Simulation summary

formula	symmetry	theory	remark	result
ordered ZnS0.2Te0.8	Imm2	SCAN+rVV10	doubtful: the cell isn't fully relaxed	direction-averaged hole mass mh (harmonic mean) 0.355 mₑ
Mg5CdZn2O8	P4/mmm	LDA	-	direction-averaged hole mass mh (harmonic mean) 0.612 mₑ
Sn3S4Se2	Cm	rVV10	-	direction-averaged hole mass mh (harmonic mean) 1.083 mₑ; Hill shear modulus 19.17 GPa; Young's modulus (Voigt–Reuss–Hill average) 48.75 GPa; Poisson's ratio from the Hill-averaged bulk and shear moduli 0.271
CsLi2TeCl	I4mm	r2SCAN	doubtful	direction-averaged hole mass mh (harmonic mean) 1.189 mₑ
SrCaPb2TeSeS2	Pm	mBJ	-	direction-averaged hole mass mh (harmonic mean) 0.466 mₑ
LaMnSbO6	P312	r2SCAN	doubtful: two programs disagree under PBEsol	direction-averaged hole mass mh (harmonic mean) 2.809 mₑ
GaScGe2O7	C2	PBEsol	doubtful	direction-averaged hole mass mh (harmonic mean) 1.652 mₑ
KRbSnCl6	P3m1	r2SCAN	doubtful	direction-averaged hole mass mh (harmonic mean) 1.707 mₑ
BaCu2SiTe3Se	Cm	rev-vdW-DF2	-	direction-averaged hole mass mh (harmonic mean) 0.476 mₑ
Sc2S2O6ClF	Pm	r2SCAN	doubtful	direction-averaged hole mass mh (harmonic mean) 3.259 mₑ
Al3B2P5	R3m	TASK	-	direction-averaged hole mass mh (harmonic mean) 0.354 mₑ
BeCdSn2P4	I-4	r²SCAN+D3(BJ)	-	direction-averaged hole mass mh (harmonic mean) 0.216 mₑ
ordered In0.2Al0.8P	Imm2	r2SCAN	-	direction-averaged hole mass mh (harmonic mean) 0.467 mₑ
Zn2Pb2SeS3	Pm	r²SCAN+rVV10	-	direction-averaged hole mass mh (harmonic mean) 0.733 mₑ
Hf4Ni4AlGaSb2	I-4	HISS	-	direction-averaged hole mass mh (harmonic mean) 0.481 mₑ; Hill shear modulus 93.84 GPa; Young's modulus (Voigt–Reuss–Hill average) 232.3 GPa; maximum phonon frequency at Γ (simulation cell) 336.7 1/cm; Poisson's ratio from the Hill-averaged bulk and shear moduli 0.238; longitudinal acoustic velocity (polycrystalline average) 5.185 km/s
Ca2FeO3	Immm	r2SCAN	not the ground state; doubtful	direction-averaged hole mass mh (harmonic mean) 5.696 mₑ
CdHg2MgS4	Cm	r²SCAN+rVV10	-	direction-averaged hole mass mh (harmonic mean) 0.308 mₑ
Cs4Au2PBi	Amm2	optB88-vdW	-	direction-averaged hole mass mh (harmonic mean) 1.083 mₑ
ScAg2InO4	P-3m1	r2SCAN	doubtful	direction-averaged hole mass mh (harmonic mean) 0.778 mₑ
Li2AgAuSnS4	I222	PBEsol	doubtful	direction-averaged hole mass mh (harmonic mean) 0.925 mₑ
Pb2CaMoO6	C2/m	revTPSS	-	direction-averaged hole mass mh (harmonic mean) 0.735 mₑ
LiHfIrGe	F-43m	WC	-	direction-averaged hole mass mh (harmonic mean) 0.622 mₑ
Ba2RhVO6	Fm-3m	HSE06	doubtful	direction-averaged hole mass mh (harmonic mean) 2.182 mₑ
TiSiO4	Cmmm	mBJ	-	direction-averaged hole mass mh (harmonic mean) 1.926 mₑ
Rb2CdI3Cl	Immm	PBEsol	doubtful	direction-averaged hole mass mh (harmonic mean) 1.291 mₑ
Sr6Bi3IBr2	C2/m	r2SCAN	-	direction-averaged hole mass mh (harmonic mean) 0.427 mₑ; maximum phonon frequency at Γ (simulation cell) 134.7 1/cm; formation energy referenced to the R-3m phases of Sr2BiI and Sr2BiBr 4.482 meV atom⁻¹
Mg2SeS3	Pm	PBEsol	doubtful: it relaxed to a cell whose proportions differ from the given one's by over 8%	direction-averaged hole mass mh (harmonic mean) 0.604 mₑ; maximum phonon frequency at Γ (simulation cell) 476.3 1/cm; formation energy referenced to the R-3m phases of MgSe2 and MgS2 14.27 meV atom⁻¹
MgMoO4	I41/amd	rVV10	-	direction-averaged hole mass mh (harmonic mean) 3.455 mₑ; relative total energy (Cmcm phase taken as zero) 69.13 meV atom⁻¹
Fr6S2IBr	P-6m2	PBEsol	doubtful	direction-averaged hole mass mh (harmonic mean) 5.336 mₑ
KNaCa2I2Br4	Amm2	LDA	doubtful	direction-averaged hole mass mh (harmonic mean) 1.080 mₑ
Ag2InBiCl6	R3	PBEsol	-	direction-averaged hole mass mh (harmonic mean) 1.159 mₑ; Hill shear modulus 3.91 GPa; Young's modulus (Voigt–Reuss–Hill average) 11.24 GPa; elastic stiffness constant C11 35.62 GPa; elastic stiffness constant C12 28.52 GPa
In4Al3P4Sb3	R3m	AK13	-	direction-averaged hole mass mh (harmonic mean) 0.288 mₑ